DFT results

According to DFT-PBEsol, MnSe2 (Pa-3) (non-spin-polarized) (remark: doubtful) has a near-Fermi-level density of states (DOS, window half-width ≈ 0.4 eV) of 1.318 states/eV per atom.
According to DFT-r2SCAN, Mn5B2Si (I4/mcm) has a near-Fermi-level density of states (DOS, window half-width ≈ 0.4 eV) of 0.517 states/eV per atom, a DOS spin polarization near EF of 34.14 % and a maximum atom-resolved spin moment of 2.533 Bohr magnetons.
According to PW91, HfTi4Se10 (P-3m1) (-2.4% biaxial strain in the (0001) plane) has a near-Fermi-level density of states (DOS, window half-width ≈ 0.4 eV) of 0.312 states/eV per atom.
At the DFT-PBE level, WTiV2O8 (Pm) (+1.8% shear strain between [010] and [001]) shows a near-Fermi-level density of states (DOS, window half-width ≈ 0.4 eV) of 0.389 states/eV per atom, a DOS spin polarization near EF of 69.29 %, a maximum atom-resolved spin moment of 1.543 Bohr magnetons, an E_strained − E_unstrained of 1.138 meV per atom and a shearing stress of 1.885 GPa.
According to DFT-PBEsol, Sn2CoFe (P6/mmm) (biaxially strained by +3.6% in the (0001) plane) has a near-Fermi-level density of states (DOS, window half-width ≈ 0.4 eV) of 0.890 states/eV per atom, a DOS spin polarization near EF of -11.98 % and a maximum atom-resolved spin moment of 2.158 Bohr magnetons.
According to DFT-PBEsol, V2MnCuTe7 (C2) has a near-Fermi-level density of states (DOS, window half-width ≈ 0.4 eV) of 0.653 states/eV per atom, a DOS spin polarization near EF of 3.41 % and a maximum atom-resolved spin moment of 3.330 Bohr magnetons.
According to DFT (LDA), W2Nb2S5TeSe2 (Pm) has a near-Fermi-level density of states (DOS, window half-width ≈ 0.4 eV) of 0.347 states/eV per atom.
At the DFT-PBEsol level, AlBAs2 (Cm) shows a near-Fermi-level density of states (DOS, window half-width ≈ 0.4 eV) of 0.156 states/eV per atom.
At the DFT-r2SCAN level, Al10WTa (P312) (remark: doubtful) shows a near-Fermi-level density of states (DOS, window half-width ≈ 0.4 eV) of 0.265 states/eV per atom.
At the DFT-r2SCAN level, Nb2Ti4CN5 (P-3m1) (in the unit cell of Hf4Nb2CN5) shows a near-Fermi-level density of states (DOS, window half-width ≈ 0.4 eV) of 0.401 states/eV per atom.
At the rSCAN level, WMoN2 (P3m1) (+3% biaxial strain in the (0001) plane, other dimensions held) shows a near-Fermi-level density of states (DOS, window half-width ≈ 0.4 eV) of 0.403 states/eV per atom.
At the DFT-PBE level, Hf2MoMnAl2 (Amm2) (+2% biaxial strain in the (010) plane) shows a near-Fermi-level density of states (DOS, window half-width ≈ 0.4 eV) of 0.849 states/eV per atom, a DOS spin polarization near EF of -3.46 %, a maximum atom-resolved spin moment of 2.601 Bohr magnetons, an E_strained − E_unstrained of 10.71 meV per atom and a mean biaxial stress (tension positive) of 5.027 GPa.